Crystal & System & Method & Remark & Energy of molecular adsorption, with negative values meaning bound [eV] \\
\hline
amorphous Si3N4 with 4.3 NH2 and 4.3 NH per nm² & tetrakis(dimethylamido)hafnium adsorbed on a full inhibitor layer of octylphosphonic acid (bound by OctPO3H2 + NH2* → PC8H18O3* + NH3; 4.3 per nm²), less one molecule per cell,, 1.16 nm² cell & optB88-vdW//r2SCAN+rVV10 & not checked against measurements; one patch of a glass that a learned potential made; the reference layer relaxed to a lower form; the slab has a lower form & -0.93 \\
amine-functionalized monoclinic HfO2(001) bearing 3.8 bridging NH2 and 3.8 bridging OH groups per square nanometer & Mo(CO)6 adsorbed, in-plane cell area 1.06 nm² & rev-vdW-DF2//r2SCAN+rVV10 & not checked against measurements; the slab has a lower form & -0.43 \\
clean (111) surface of copper & tetrakis(dimethylamido)hafnium adsorbed on a full inhibitor layer of butanoic acid (bound by nPrCOOH → C4H7O2* + ½ H2; 6.1 per nm²), in-plane cell area 1.48 nm² & optB88-vdW//r2SCAN+rVV10 & not checked against measurements & -0.79 \\
clean (110) surface of tungsten & bis(ethylcyclopentadienyl)ruthenium adsorbed on a full inhibitor layer of aniline (bound by aniline → C6H6N* + ½ H2; 2.7 per nm²), less one molecule per cell,, in-plane cell area 1.48 nm² & optB88-vdW//r2SCAN+rVV10 & not checked against measurements & -1.18 \\